Ga2Zn3Sr3 (No. 63) | r2SCAN (remark: metallic, and in good metals electrons carry most of the heat) | bulk/shear modulus ratio: 1.47 | longitudinal acoustic velocity: 3.72 km/s | vt: 2.22 km/s | average sound velocity: 2.46 km/s | θD: 249 K | minimum lattice thermal conductivity κ_min: 0.53 W m⁻¹ K⁻¹
Y2NiRh (Fm-3m) | r2SCAN (remark: metallic, and in good metals electrons carry most of the heat) | bulk/shear modulus ratio: 2.68 | longitudinal acoustic velocity: 4.63 km/s | vt: 2.31 km/s | average sound velocity: 2.59 km/s | θD: 286 K | minimum lattice thermal conductivity κ_min: 0.71 W m⁻¹ K⁻¹
HfS2 (No. 11) | r2SCAN | bulk/shear modulus ratio: 1.98 | longitudinal acoustic velocity: 4.63 km/s | vt: 2.54 km/s | average sound velocity: 2.84 km/s | θD: 311 K | minimum lattice thermal conductivity κ_min: 0.73 W m⁻¹ K⁻¹
ThBa2Li2S5 (No. 12) | r²SCAN+rVV10 | bulk/shear modulus ratio: 1.75 | longitudinal acoustic velocity: 4.15 km/s | vt: 2.36 km/s | average sound velocity: 2.62 km/s | θD: 268 K | minimum lattice thermal conductivity κ_min: 0.58 W m⁻¹ K⁻¹
In3Pd2NiY3 (No. 189) | r2SCAN (remark: metallic, and in good metals electrons carry most of the heat) | bulk/shear modulus ratio: 3.44 | longitudinal acoustic velocity: 4.12 km/s | vt: 1.89 km/s | average sound velocity: 2.13 km/s | θD: 229 K | minimum lattice thermal conductivity κ_min: 0.57 W m⁻¹ K⁻¹
SrCaCoP2O8 (No. 2) | r²SCAN+U | bulk/shear modulus ratio: 2.15 | longitudinal acoustic velocity: 5.98 km/s | vt: 3.20 km/s | average sound velocity: 3.58 km/s | θD: 458 K | minimum lattice thermal conductivity κ_min: 1.3 W m⁻¹ K⁻¹
HfSe (No. 187) | r2SCAN (remark: metallic, and in good metals electrons carry most of the heat) | bulk/shear modulus ratio: 1.65 | longitudinal acoustic velocity: 4.72 km/s | vt: 2.74 km/s | average sound velocity: 3.04 km/s | θD: 337 K | minimum lattice thermal conductivity κ_min: 0.79 W m⁻¹ K⁻¹
La2Ga6Sn (P-3m1) | r2SCAN (remark: metallic, and in good metals electrons carry most of the heat) | bulk/shear modulus ratio: 1.87 | longitudinal acoustic velocity: 4.10 km/s | vt: 2.29 km/s | average sound velocity: 2.55 km/s | θD: 272 K | minimum lattice thermal conductivity κ_min: 0.62 W m⁻¹ K⁻¹